Computed values

| Crystal | Case | Functional | Remark | Result |
|---|---|---|---|---|
| (0001)-oriented β-Si₃N₄ functionalized with OH (6.0 nm⁻²) and NH (6.0 nm⁻²) | ordered monolayer of the silanetriol C12H28O3Si (O-H* + R-Si(OH)3 → O-Si(OH)2R* + H2O, R = dodecyl) | BEEF-vdW on rev-vdW-DF2 geometries | this kind of calculation missed its lab check; the silanes aren't cross-linked | more stable of the coverages 2 and 4 by energy per molecule 2.00 molecules/nm² |
| hydrogen-passivated silicon (110) surface outside the reaction site | reaction GeCl4(g) → GeCl3* + Cl* (dissociative adsorption) at two bonded surface atoms (bare Si and bare Si), lateral cell area of 1.25 nm² | HSE06-D3(BJ)//r2SCAN+rVV10 | not checked against measurements | reactant adsorption energy (negative if bound) -0.55 eV; reaction energy ΔE, separated reactants → product -3.16 eV |